Fe4Ir, (110) surface slab, roughly 9 Å in thickness, a {310} face of the cubic parent, outermost iron substituted with manganese | GGA-PBEsol | net spin moment 2.3 Bohr magnetons per atom
ordered Ge1.5Si1.5N4 in #143, neutral interstitial Li atom (Li(i)), pure-element reservoirs, 28-atom supercell | SevenNet-0+D3(BJ) (machine-learned potential) | energy of formation -1.7 eV
CsRbAg2HfSe4 in #3, neutral vacancy on the Ag sublattice (VAg) (site 1 of 2), pure-element reservoirs, 36-atom supercell | LDA (remark: doubtful: it includes the strain energy of another functional's geometry) | energy of formation 1.3 eV
La3Pd2Ag in #167, neutral vacancy on the La sublattice (VLa), 24 atoms per supercell | HSE06 | electronic density of states near the Fermi level (within about 0.4 eV) 0.703 states/eV per atom
Mg2SeI2, Cl dopant on a Se site (ClSe) in a sheet, on 1 of 9 sublattice sites | GGA-PBEsol | work function φ 3.5 eV
BaLaNO in #160 | TM | electron band mass 0.73 m0
ZrNbCu2Si4 in #99, neutral Si on the Cu site (SiCu), 32 atoms per supercell | GGA-PBEsol | electronic density of states near the Fermi level (within about 0.4 eV) 0.257 states/eV per atom
LaY2In6(10-10) surface in #191, d_slab = 7.4 Å | MS-PBEl (remark: doubtful) | electronic density of states near the Fermi level (within about 0.2 eV) 0.662 states/eV per atom
Hf2V2C3N in #47 | MS1 | electronic density of states near the Fermi level (within about 0.4 eV) 0.509 states/eV per atom
La4Ag3Cu in P4/mmm, (110) surface, 7.8 Å film | HSE03 | electronic density of states near the Fermi level (within about 0.2 eV) 0.939 states/eV per atom
PtIn2 in Fm-3m | HSE06 | computed band-gap energy 0.0 eV
LaTaN2O in P21/m | r2SCAN+D3(BJ)-ATM | hole effective mass (harmonic mean over directions) 1.032 m0
TaMo2C2 in P4/mbm | TM | E_form 0.1 eV/atom
CuAlTe2 (copper aluminum ditelluride) in #122, Cr dopant on a Cu site (CrCu), on 1 of 8 sublattice sites | r²SCAN | energy of substitution 0.5 eV
TaNb2VN4 in #156, neutral vacancy on the vanadium sublattice (v(V)), 32 atoms per supercell | r2SCAN+D3(BJ)-ATM | electronic density of states near the Fermi level (within about 0.4 eV) 0.280 states/eV per atom | spin polarization near the Fermi level 36.10 % | total spin magnetic moment of the cell 1.624 μ_B | largest local magnetic moment (spin contribution) 0.583 μ_B
In4GaAs4Sb in Cm | HSE06 | computed band-gap energy 0.2 eV
V5Pd in #12 | MS-PBEl | electronic density of states near the Fermi level (within about 0.2 eV) 0.862 states/eV per atom
HfPd3Te7Se in #156, S dopant on a Te site (STe) (site 2 of 7), on 1 of 21 sublattice sites | r2SCAN+rVV10 | electronic density of states near the Fermi level (within about 0.4 eV) 0.403 states/eV per atom
SrRhGe3 in #107, neutral vacancy on the Ge sublattice (VGe) (4-fold site), pure-element reservoirs, 25-atom supercell | BEEF-vdW (remark: doubtful: it includes the strain energy of another functional's geometry) | energy of formation 1.4 eV
Fe5GaSn2 in Cmmm | LDA | net spin moment 1.1 Bohr magnetons per atom
BaPdAlSi2(100) surface in #119, d_slab = 8.6 Å | HSE06 | computed band-gap energy 0.0 eV
Zr4AuIn3 in P4/mmm, (110) surface, 11.0 Å film | r2SCAN+D3(BJ) | work function φ 3.9 eV
PtSSe in #12, free-standing 2D crystal, 2-layer | r2SCAN+D3(BJ) | EA 4.7 eV
TlMnAsI6(11-20) surface in #149, d_slab = 11.0 Å | r²SCAN | largest local magnetic moment (spin contribution) 4.415 μ_B